Computed values

Compound, Functional, Nearest-neighbor Ru-Ru distance (shortest) [angstrom]
(31-44) twin grain boundary in hcp ruthenium, r2SCAN, 2.22